WC gives the (0001) surface of Li2NiO2 [P-3m1] (9.9 Å film) (remark: doubtful: it includes the strain energy of another functional's geometry) a γ$_{surf}$ of 0.39 J m-2.